DFT results

At the rev-vdW-DF2//r2SCAN+rVV10 level, α-cristobalite SiO<sub>2</sub>(101) (4.9 single silanols per nm²) with adsorbed WCl<sub>6</sub> (not dissociated, surface concentration 0.61E14 cm-2) (remark: the same calculation in r2SCAN+rVV10 missed its lab check) shows an adsorption energy (negative if bound) of -0.43 eV.